Calculations on [Ag(H$_{2}$O)$_{5}$]⁺ dissolved in water (trigonal bipyramidal, singlet) with ωB97M-V/SMD//B3LYP-D4 with no outer waters (remark: a structure keeps a stray imaginary mode) yield a WBI(Ag–OH₂) of 0.09.